DFT (r2SCAN) run on sapphire (Al₂O₃), La_Al-Ca_Al pair, in the q = -1 charge state (remark: such values missed their lab check) finished: initial-state ΔEB(O 1s), defective minus perfect crystal, for a single atom 3.0 Å from the defect centre (lower signed value of 2 site types there) = -1.20 eV, initial-state O 1s core-level binding energy shift relative to the pristine crystal for an atom 3.0 Å from the defect center (higher value of 2 inequivalent site types at that distance) = -0.87 eV, initial-state ΔEB(O 1s), defective minus perfect crystal, for a single atom 3.4 Å from the defect centre (lower signed value of 2 site types there) = -0.68 eV, initial-state O 1s core-level binding energy shift relative to the pristine crystal for an atom 3.4 Å from the defect center (higher value of 2 inequivalent site types at that distance) = -0.01 eV, initial-state ΔEB(O 1s), defective minus perfect crystal, for a single atom 3.6 Å from the defect centre (lower signed value of 2 site types there) = -1.14 eV, initial-state O 1s core-level binding energy shift relative to the pristine crystal for an atom 3.6 Å from the defect center (higher value of 2 inequivalent site types at that distance) = -0.76 eV
rev-vdW-DF2 run on OH adsorbate on Mo(110) precovered with ethylcyclopentadienyl at an areal density of 2.3 nm⁻², 1.75 nm² of surface per periodic cell (remark: this method missed its lab check on clean surfaces; the clean surface's cell may differ in width) finished: change in adsorption energy relative to the clean surface (positive = weaker binding) = 0.23 eV
r2SCAN+rVV10 run on Si0.5Ge0.5(100)-(2×1), with one Cl on each dimer atom, etch step (*Ge)(*Si)GeCl2 → the surface without it + GeCl2(g) (GeCl2 leaving; once the site has reacted with 1 HCl), at the Ge that starts bonded to Cl at 2.17, Cl at 2.18, Si at 2.41 and Ge at 2.45 Å, whose 2.41 Å bond breaks, whose 2.45 Å bond breaks, 1.22 nm² cell (remark: not checked against measurements; includes the strain of a crowded layer; one random arrangement of the alloy) finished: ΔE to the adsorbed products, before desorption = 1.31 eV
r2SCAN+rVV10 run on Ta/Ru(0001) (single adatom, B step, triangular microfacet) (remark: the program warned about an electronic state; the slab's magnetism may be an artefact) finished: relative energy of the lower-edge step site (terrace = 0) = -0.812 eV
DFT (r2SCAN) run on a-InGaZnO (In:Ga:Zn = 5:1:6), O atom (bonded to 3 In; 2.85 Å from the defect) at an O vacancy holding one H (charge +1; as H on metal; the missing O was bonded to 2 In and 2 Zn; nearest metals Zn at 1.7 Å, In at 2.0 Å, In at 2.6 Å, Zn at 2.8 Å and Zn at 3.0 Å) (remark: such values missed their lab check; a learned potential made the glass) finished: oxygen-17 quadrupolar coupling C_Q = 4.63 MHz, electric-field-gradient (EFG) asymmetry η = 0.20
DFT (PBEsol) run on (101)-oriented alpha-cristobalite SiO₂ with 4.9 Q3 Si-OH surface sites per nm², band of the scissor of CH2 bonded to C and N (mixed with the antisymmetric deformation of CH3 bonded to C; 5 modes per cell) at the reacting site after the step O-H* + Hf(NEt2)4 → O-Hf(NEt2)3* + HNEt2, cell covering 1.6 square nanometres (remark: not checked against measurements; the product may have lower forms; rough, from few k-points) finished: absolute IR intensity A per cell (E ∥ surface, both directions summed) = 37 km/mol
PBEsol ΔSCF on r2SCAN geometries run on m-HfO₂, Mg_Hf-In_Hf pair, charge -1, atom: Mg with 7 O at 2.03 to 2.31 Å, part of the defect (remark: such values missed their lab check, which had only other elements; the frozen core may make Mg's shifts 10 to 20% too large) finished: Mg 2p XPS chemical shift vs. Mg on the Hf site (q = -2) = 0.40 eV
DFT (r2SCAN) run on interstitial Sb in amorphous SiBCN containing 8% H, net charge +3, mean of per-cell minimum-energy sites (remark: this method missed its lab check; the glass is a bond-switching model; the guest binds to a flaw of the glass in some cells) finished: distance from Sb to its nearest neighbor = 2.12 Å
HSE06 on r2SCAN geometries run on indium gallium oxide (amorphous, 3 In per 1 Ga), Ga atom (bonded to 4 O; to 6 O without the defect; 2.98 Å from the defect) at interstitial H (charge -1; as H on metal; nearest metals In at 1.7 Å, In at 2.1 Å, In at 2.9 Å, Ga at 3.0 Å and In at 3.6 Å) (remark: such values missed their lab check; a learned potential made the glass; usually not the lowest form at this charge; includes a lasting rearrangement of the glass) finished: ⁷¹Ga QCC (C_Q) = -26.1 MHz
optB88-vdW//rev-vdW-DF2 run on Al(Me-amd)(C₂H₅)₂ on the Al-terminated NiAl(100) surface, Me-amd: N,N'-dimethylacetamidinate (remark: the same calculation in rev-vdW-DF2 missed its lab check on binding energies; a bond is so stretched that an adsorbate may be little more than its pieces) finished: ΔG_ads (harmonic approximation, 200 °C, 10 Pa) = -1.52 eV, ΔG_ads (harmonic approximation, 300 °C, 10 Pa) = -1.14 eV, ΔG_ads (harmonic approximation, 400 °C, 10 Pa) = -0.76 eV
rev-vdW-DF2//r2SCAN+rVV10 run on m-WO₃(001), initially bare, θ(HBr) = 0.9 nm⁻², simulation cell with a 1.08 nm² cross-section parallel to the surface finished: vacuum-level shift ΔE_vac from the unmodified surface, with the slab-interior potential as reference = 0.15 eV
PW6B95-D3(BJ) on a saddle from the learned potential OrbMol-v2 run on gas-phase addition of CH₄ to copper mono(acetylacetonate) affording CuH(acac)(CH₃), acac: acetylacetonate (remark: not checked against measurements; DFT didn't confirm this saddle) finished: E(TS) − E(separated reactants), triplet path = 374.9 kJ mol⁻¹